DFT results

At the MACE-MPA-0 (machine-learned potential) level, MgZn6O7 in Imm2, orthorhombic shows an arithmetic mean of the Voigt and Reuss shear moduli of 42.34 GPa, a Young's modulus (Voigt–Reuss–Hill average) of 114.4 GPa, a Poisson's ratio (Voigt–Reuss–Hill average) of 0.351, a longitudinal sound velocity vl (polycrystalline) of 6.033 km/s, a transverse acoustic velocity vT in polycrystalline form of 2.892 km/s and a Debye temperature ΘD from the average sound velocity of 418.5 K.